Tl2GeTe5 (space group I4/mcm) by r2SCAN+rVV10 -> density 7.16 g/cm^3, energy relative to the most stable decomposition products 13 meV atom⁻¹, atomization energy per atom 2.84 eV per atom, density of states at the Fermi energy 0.06 per eV per atom [measured: Tl2GeTe5 (tetragonal, P4/mbm): density = 7.34 g/cm³ (X-ray density)]
RbMnCl3 (space group Pm-3m) by DFT (r2SCAN) -> magnetic moment per atom 0.00 μB/atom